Simulation summary

When a Mo dopant on a Ta site in Ta-Ni compound TaNi3 (P6_3/mmc) (1 in 6) is calculated with DFT-r2SCAN, the substitution energy is 1.3 eV. When the (11-20) surface of Pt2Zn4AlSi (P-6m2) (8.4 Å film) is calculated with EV93, the work function is 4.1 eV. When the (010) surface of CoPdAu2Sn4 (C2/m) (10.3 Å film) is calculated with MACE-MPA-0 (machine-learned potential), the E_surf is 0.8 J m-2. We ran DFT-r2SCAN on the (110) surface of strontium mercury germanide (Sr2HgGe) (Fm-3m) (5.5 Å film) and found that its ionization potential is 2.8 eV.